Sr<sub>0.5</sub>Pb<sub>0.5</sub>SnO<sub>3</sub>/BaZr<sub>0.5</sub>Sn<sub>0.5</sub>O<sub>3</sub> heterostructure grown on Sr<sub>0.5</sub>Pb<sub>0.5</sub>SnO<sub>3</sub>(001) | a dielectric-dependent hybrid + spin-orbit coupling (remark: this method failed a lab check: barrier for electrons) | electron barrier from the first layer into the second 2.566 eV
Cd<sub>0.1875</sub>Mg<sub>0.8125</sub>S<sub>0.6875</sub>Se<sub>0.3125</sub>/GaAs heterostructure grown on GaAs(110) | HSE06 + spin-orbit coupling (remark: this method failed a lab check: barrier for electrons) | electron barrier from the first layer into the second -0.196 eV
La<sub>0.5</sub>Bi<sub>0.5</sub>InO<sub>3</sub>/KTaO<sub>3</sub> heterostructure grown on KTaO<sub>3</sub>(001) | a dielectric-dependent hybrid + spin-orbit coupling (remark: this method failed a lab check: barrier for electrons) | electron barrier from the first layer into the second -1.083 eV
β-AlIn<sub>0.25</sub>Ga<sub>0.75</sub>O<sub>3</sub>/β-AlGaO<sub>3</sub> heterostructure grown on β-Ga<sub>2</sub>O<sub>3</sub>(010) | a dielectric-dependent hybrid + spin-orbit coupling | electron barrier from the first layer into the second 0.453 eV | computed first layer's gap 5.733 eV | computed second layer's gap 6.116 eV